Calculated properties

formula & symmetry & method & result \\
\hline
CdB2O4 & Cccm & r²SCAN+D3(BJ) & electron effective mass 0.51 m_0 \\
Hf2N2Se & Immm & GLLB-SC & directionally averaged hole effective mass (harmonic mean) 0.342 m_0 \\